First-principles data

## CuSbSe (space group Pmn21)
optB86b-vdW results
magnetic moment per atom: 0.00 μB per atom

## NdMnSi (space group P4/nmm)
DFT-r2SCAN results
remark: 4f moments left out
magnetic moment per atom: 0.00 μB per atom